[LDA (VWN)] PdNi2Si4 [Cm] (remark: doubtful: it includes the strain energy of another functional's geometry): ΔH_mix relative to Pd3Si4 (C2/m) and Ni3Si4 (C2/m) = 38.93 meV/atom